Calculated properties

Calculations on the recoil ejection of SiF from the surface of amorphous SiO₂ with fluorine, reconstructed (SiF given 23.14 eV along the outward surface normal as one unit, bound by 3 Si-O bonds, Si 1.22 Å beneath the top atom, 1.45 nm² cell, T = 0 K, one MD run, leaving fragment counted as the kicked atoms and any ligands that stayed on them, without those that detached) with r2SCAN molecular dynamics (remark: a learned potential made the glass) yield a peak force opposing the fragment's departure of 10.74 eV/Å and a rise of the departing fragment at the maximum attractive force of 1.09 Å.

Calculations on the recoil ejection of Hf(NH2) from the surface of amino-functionalized m-HfO₂(001) with bridging NH₂ at 3.8 per nm² and bridging OH at 3.8 per nm² (14.65 eV recoil along the outward surface normal applied to Hf(NH₂) as a unit, bridging ligands included, 5 Hf-O and 1 N-Hf surface bonds, Hf 2.15 Å beneath the topmost atom, 1.06 nm² supercell, T = 0 K, single MD trajectory, fragment taken as the kicked atoms with any ligands carried along, less any that detached) with r2SCAN molecular dynamics (remark: may be off, as the trajectory didn't conserve energy well) yield a peak force opposing the fragment's departure of 5.96 eV/Å and a rise of the departing fragment at the maximum attractive force of 0.49 Å.

Calculations on the recoil ejection of GaF from the surface of rearranged form of fluorinated β-Ga2O3(010), with terminal F and bridging F (kick along the outward normal to the group GaF as a whole with ligands that it shared with its neighbours, which has 2 Ga-O, 3 Ga-F and 1 F-Ga bonds to the surface and whose Ga lies 1.57 Å below the highest atom, 1.37 nm² cell at 0 K, one trajectory after a recoil of 14.49 eV, the departing fragment being the kicked atoms with any ligands that hung on them, less any that have broken away) with r2SCAN molecular dynamics yield a peak force opposing the fragment's departure of 6.16 eV/Å and a rise of the departing fragment at the maximum attractive force of 0.61 Å.

With r2SCAN molecular dynamics, we obtain for the recoil ejection of RuO from the surface of initially clean Ru(0001) with 1.3 O atoms added per nm² (RuO incl. shared ligands, outward surface-normal recoil of 10.3 eV (one trajectory), 9 Ru-Ru and 2 O-Ru surface bonds, Ru 1.09 Å below the top atom, 0.76 nm² cell, 0 K, fragment: kicked atoms plus attached ligands, detached ones removed) a peak force opposing the fragment's departure of 4.91 eV/Å and a rise of the departing fragment at the maximum attractive force of 0.65 Å.